Crystal & Space group & System & Theory & Remark & Result \\
\hline
triclinic ordered Mg0.75Zn0.25Sn0.5Ge0.5N2 & #1 & - & DFT-PBE & - & calculated density 5.023 g/cc; average nearest-neighbor distance ⟨dNN⟩ 1.981 angstrom; unit-cell parameter a 5.385 angstrom; unit-cell parameter b 5.724 angstrom; lattice parameter c 6.789 angstrom; mean Zn–neighbor distance (4 nearest neighbors) 2.061 angstrom \\
MgSiN2 & - & slab model of the (110) surface, around 10 Å in thickness, indices relative to the ordered structure's axes, outermost Mg exchanged for Ge & DFT (LDA) & - & conduction band minimum below the vacuum level 3.58 eV \\
orthorhombic Nb3CN2 & #71 & (010) surface, 8.8 Å thick layer & optB88-vdW & - & near-Fermi-level density of states (DOS, window half-width ≈ 0.2 eV) 0.503 states/eV per atom \\
tetragonal Cu2HgSiSe4 & #82 & Bi at the Si position (Bi_Si), substituted fraction x = 1/4 & PBEsol+D3(BJ) & doubtful: it includes the strain energy of another functional's geometry & substitution energy E_sub 1.34 eV \\
Cd2SnO4 & Pbam & - & PBE+D3 & doubtful: it includes the strain energy of another functional's geometry & enthalpy of formation -1.41 eV atom⁻¹ \\
tetragonal ordered SrZr0.5Ti0.5O3 & #87 & - & DFT-PBEsol & - & theoretical energy band gap 2.71 eV \\
B2 CoFe & Pm-3m & (110) surface, 11.9 Å film & vdW-DF & - & specific surface energy 2.35 J m⁻² \\
trigonal NbW2MoS8 & #156 & neutral missing S atom (v_S) (site 3 of 8), 36-atom supercell, elemental reference states & PBE+D3(BJ) & - & E_f 2.92 eV \\
tetragonal LiI3O8 & #81 & - & PBE0 & - & theoretical energy band gap 5.02 eV \\
trigonal Ga2AlP2As & #156 & - & PW91 & - & CBM effective mass 0.38 m_0 \\
In7Te10 & R32 & neutral In vacancy (site 3 of 3), 34-atom cell & DFT-PBEsol & doubtful & total magnetic moment per cell 0.496 Bohr magnetons; maximum spin magnetic moment on a single atom 0.049 Bohr magnetons \\
rhombohedral ordered PbS0.8Se0.2 & #166 & (11-20) surface, 8.6 Å thick layer & BLYP & doubtful: it includes the strain energy of another functional's geometry & specific surface energy 0.12 J m⁻² \\
monoclinic ordered W0.5Mo0.5Se0.5Te1.5 & #11 & - & optB88-vdW & doubtful & CBM effective mass 0.59 m_0 \\
Mo6IrCu & P4/mmm & - & DFT-PBEsol & doubtful: it includes the strain energy of another functional's geometry & enthalpy of formation 0.11 eV atom⁻¹ \\
PtPdSi & F-43m & Ge substituting for Si, 1 in 8 & DFT-PBE & - & near-Fermi-level density of states (DOS, window half-width ≈ 0.4 eV) 0.423 states/eV per atom \\
orthorhombic CdZn11 & #25 & neutral missing Zn atom (v_Zn) (site 4 of 7), 24 atoms per supercell & DFT-PBE & - & mean radial displacement of the defect's first coordination shell (positive outward) -0.051 angstrom; largest host-atom relaxation distance 0.106 angstrom \\